Formula & Symmetry & System & expt. & Theory & Remark & E_surf [J/m^2] \\
\hline
WMoGeSi3 & P4mm & (110) surface plane, 9.2 Å slab & - & DFT-PBE & - & 2.0 \\
Ga2Al2PAs3 & R3m & (11-20) surface plane, 5.9 Å slab & - & MACE-MPA-0 (machine-learned potential) & - & 0.6 \\
Pb5SSe2Te2 & R3m & (010) surface plane, 6.6 Å slab & - & PET-OMAD-S (machine-learned potential) & - & 0.5 \\
VW3Ge2Si6 & C2/m & (100) surface plane, 7.9 Å slab & - & PET-OMAD-S (machine-learned potential) & - & 2.2 \\
CsCl-type ruthenium aluminide & - & (110) surface plane, 8.5 Å slab & - & DFT-PBEsol & doubtful: it includes the strain energy of another functional's geometry & 2.5 \\
Rh2Sn & Pnma & (100) surface, 5.5 Å film & - & PET-OMAD-S (machine-learned potential) & - & 1.5 \\
rock-salt quicklime & Fm-3m & (001) surface plane, 4.8 Å slab & CaO (Fm-3m): mean surface energy = 1.31 J/m² (heat of solution) & DFT-PBE & - & 0.6 \\
L10 NiPt & - & (110) surface plane, 15.4 Å slab & - & DFT-PBE & - & 2.0 \\